Calculated properties

Q: What does r2SCAN give for B2 RuGa (Pm-3m) (+1.5% biaxial strain in the (001) plane, other dimensions held) (remark: without LO-TO splitting)?
A: The top optical phonon is 202 cm⁻¹.